Simulation summary

| formula | space group | method | formation energy [eV per atom] |
|---|---|---|---|
| BeZnSi2As4 | I-42m | r²SCAN | -0.26 |
| PbCu12Be5Ge6Se24 | C2 | HSE | -0.45 |